We ran r2SCAN+rVV10 on KGaSnTe3 (Cmcm) and found that its density of states at the Fermi level with spin-orbit coupling is 0.06 per eV per atom.

We ran DFT-r2SCAN on Hf5Co2Pt (I4/mcm) and found that its density of states at the Fermi level with spin-orbit coupling is 1.06 per eV per atom and its atomisation energy per atom including spin-orbit effects is 6.01 eV atom⁻¹.

We ran DFT-r2SCAN on MgW4Ir5 (P4/mmm) and found that its density of states at the Fermi level with spin-orbit coupling is 0.46 per eV per atom and its atomisation energy per atom including spin-orbit effects is 6.71 eV atom⁻¹.

When SrNiHfS3 (P21/m) is calculated with DFT-r2SCAN, the density of states at the Fermi level with spin-orbit coupling is 0.14 per eV per atom.

We ran DFT-r2SCAN on TiNi6Sn (P4/mmm) and found that its density of states at the Fermi level with spin-orbit coupling is 0.30 per eV per atom.

We ran DFT-r2SCAN on Ba2Cu3GaSn4 (P-4m2) and found that its density of states at the Fermi level with spin-orbit coupling is 0.38 per eV per atom.

When Zr3PdPt2Al3 (P-62m) is calculated with DFT-r2SCAN, the density of states at the Fermi level with spin-orbit coupling is 0.26 per eV per atom.

We ran DFT-r2SCAN on Sr4IrPd (C2/c) and found that its density of states at the Fermi level with spin-orbit coupling is 0.50 per eV per atom.

When Sr2Pt2Cu (Immm) is calculated with DFT-r2SCAN, the density of states at the Fermi level with spin-orbit coupling is 0.33 per eV per atom.

When Hf2MoCu (Fm-3m) is calculated with DFT-r2SCAN, the density of states at the Fermi level with spin-orbit coupling is 0.67 per eV per atom.

When ZrIrAl (Amm2) is calculated with DFT-r2SCAN, the density of states at the Fermi level with spin-orbit coupling is 0.66 per eV per atom and the atomisation energy per atom including spin-orbit effects is 6.09 eV atom⁻¹.

We ran DFT-r2SCAN on Sr2NiAuP2 (P-6m2) and found that its density of states at the Fermi level with spin-orbit coupling is 0.29 per eV per atom.

When HfTa2Fe9 (R-3m) is calculated with DFT-r2SCAN, the density of states at the Fermi level with spin-orbit coupling is 0.54 per eV per atom and the atomisation energy per atom including spin-orbit effects is 5.28 eV atom⁻¹.

We ran DFT-r2SCAN on CaAu6In (Amm2) and found that its density of states at the Fermi level with spin-orbit coupling is 0.34 per eV per atom.

We ran DFT-r2SCAN on Co2MnSn (Fm-3m) and found that its density of states at the Fermi level with spin-orbit coupling is 0.39 per eV per atom.

When HfZn (Pm-3m) is calculated with DFT-r2SCAN, the density of states at the Fermi level with spin-orbit coupling is 0.23 per eV per atom and the atomisation energy per atom including spin-orbit effects is 3.98 eV atom⁻¹.